First-principles data

compound & symmetry & system & functional & result \\
\hline
Y2GeBr2 & #164 & - & r²SCAN+rVV10 shifted to the HSE06 gap & RI at 589 nm (polarization ⊥ c) 2.34; index of refraction for c-polarized light (589 nm) 3.15 \\
Ca4P2Se & #227 & - & r²SCAN+rVV10 & n(P 3p) per atom summed over filled states 5.0; centroid of the occupied P 3p PDOS (E_VBM = 0) -0.66 eV; n(Se 4p) per atom summed over filled states 5.4; centroid of the occupied Se 4p PDOS (E_VBM = 0) -1.82 eV \\
4H hexagonal perovskite BaCrO3 & - & - & r²SCAN+U & Drude plasma energy ħΩ_p 1.40 eV; √⟨v_F²⟩ 1.26 ×10⁵ m/s; interconnect figure of merit ρλ 35.3 ×10⁻¹⁶ Ω m²; lowest plasma frequency ωp 1.22 eV; largest principal plasma frequency 1.71 eV; resistivity scaling figure of merit ρλ for the best axis 27.5 ×10⁻¹⁶ Ω m² \\
C10H6I2 & #9 & - & r²SCAN+rVV10 & avg. Bader charge (C) -0.07 e; avg. Bader charge (H) 0.07 e; avg. Bader charge (I) 0.14 e \\
C4H12AlF5N10 & #43 & - & r²SCAN+rVV10 & electron effective mass for density of states calculations 8.1 m₀; conduction band effective density of states Nc at room temperature 5.8e+20 cm^-3; CB1–CB2 separation 0.00 eV; effective mass of a hole (m*h) 8.1 m₀; hole density-of-states effective mass 7.9 m₀; NV (300 K) 5.6e+20 cm^-3 \\
LaSiF & Cmcm & - & r2SCAN & elastic modulus c44 70.0 GPa; elastic modulus c55 61.5 GPa; elastic modulus c66 62.1 GPa \\
Zr10Al3Sb3 & P-62m & - & r2SCAN & ΔHf -0.65 eV atom⁻¹ \\
ScMgIrCu & #216 & Mössbauer hyperfine parameters of 193Ir & r2SCAN & Ir isomer shift relative to Ir metal 1.72 mm/s; quadrupole splitting (QS) at the Ir site 0.00 mm/s \\